At the hybrid DFT (HSE06) level, GaInAl2O6 (space group P-3m1) (on the lattice of ScInAl2O6) shows a mean NN distance of 1.932 angstrom and an average distance from the Ga site to its 6 nearest neighbors of 2.088 angstrom.
At the DFT (r2SCAN) level, Ca2IrRhN2 (space group No. 47) (on the lattice of Sr2IrRhN2) shows a mean NN distance of 2.152 angstrom and an average distance from the Ca site to its 4 nearest neighbors of 2.719 angstrom.